r2SCAN gives hydrogen at an interstitial site paired with substitutional scandium on the hafnium site (Hᵢ–Sc_Hf) in baddeleyite-type HfO₂ (charge 0, C1 symmetry, local vibrational mode: the 2nd highest of 3, a bend or wag of H across its bond to O) a ν_harm of 968 cm-1 and an ω_harm (¹⁶O→¹⁸O, one O at 0.98 Å from defect H) of 966 cm-1. r²SCAN+rVV10 predicts that the band of the symmetric As-H stretch of AsH2 bonded to Ge (one mode per cell) at the reacting site after the step AsH3(g) → AsH2* + H* (at the two atoms of one dimer (bare Ge and bare Ge)) on Si(001)-(2×1) surface terminated with hydrogen except at the reaction site (2.4 nm² cell) (remark: the product may have lower forms) has a ν̃_harm of 2151 cm-1, a Morse-estimated fundamental ν_01 of 2073 cm-1 and an ω_harm (D in place of H) of 1531 cm-1. r²SCAN+rVV10 gives a gain peak (mostly the bend of CH bonded to two C) in the infrared difference spectrum (after less before, reacting groups only, field normal to the surface, 20 cm-1 line width) of the step O-H* + SiPh(OMe)3 → O-SiPh(OMe)2* + MeOH on α-cristobalite SiO2(101) with 4.9 single silanols per nm² (1.6 nm² cell) (remark: such values missed their lab check in r2SCAN+rVV10; the product may have lower forms) a ν̃_harm of 1459 cm-1. r²SCAN+rVV10 gives the band of the rock of NH2 bonded to Si (mixed with the Si-N stretch of NH2 bonded to Si; motion of the slab's own bonds; the higher in wavenumber of 2 such; 6 modes per cell) at the reacting site after the step N-MoF5* + NH3 → N-MoF4(NH2)* + HF (earlier: MoF6 binds at N-H and loses F as HF; one surface proton had also moved) on (0001) surface of β-Si₃N₄ bearing 6.0 NH₂ and 6.0 NH per square nanometer (1.5 nm² cell) (remark: such values missed their lab check in r2SCAN+rVV10; the product may have lower forms; less sure, as it couples to atoms that were held) an intensity-weighted average harmonic wavenumber of 879 cm-1 and an ω_harm (D in place of H) of 709 cm-1. r2SCAN predicts that substitutional hafnium on the aluminum site paired with substitutional carbon on the aluminum site (Hf_Al–C_Al) in α-Al₂O₃ (space group R3̄c) (charge +2, C3 symmetry, local vibrational mode: the highest of 2, 2-fold degenerate) (remark: its lab check passed, but had no case like this) has a ν_harm of 1403 cm-1, a harmonic vibrational wavenumber (fewer displacements, as in the comparison of functionals) of 1405 cm-1 and a vibrational frequency in the harmonic approximation with the defect's C labelled as ¹³C rather than ¹²C of 1362 cm-1. r²SCAN+rVV10 gives the band of the Ge-H stretch of GeH bonded to three Ge (9 modes per cell) on Ge(111), with one H on each top Ge atom (1.2 nm² cell) an intensity-weighted average harmonic wavenumber of 2057 cm-1, a Morse-estimated fundamental ν_01 of 1976 cm-1 and an ω_harm (D in place of H) of 1464 cm-1. HSE06 at r²SCAN's lattice gives hydrogen at an interstitial site paired with substitutional silicon on the zirconium site (Hᵢ–Si_Zr) in monoclinic ZrO₂ (space group P2₁/c) (charge +1, C1 symmetry, local vibrational mode: the highest of 6, mainly a stretch of O-H) (remark: rough, as the stretch pulls hard on its neighbours) a ν_harm of 3362 cm-1. r²SCAN+rVV10 gives the band of the rock of CH3 bonded to Si (the highest in wavenumber of 3 such; 3 modes per cell) at the reacting site after the step O-H* + SiMe3(NMe2) → O-SiMe3* + HNMe2 on ZnO(0001) (wurtzite, hydroxylated, bridging OH 5.6/nm²) (1.1 nm² cell) (remark: such values missed their lab check in r2SCAN+rVV10; the slab has an unscreened polarization field; the product may have lower forms) an intensity-weighted average harmonic wavenumber of 837 cm-1 and an ω_harm (D in place of H) of 717 cm-1.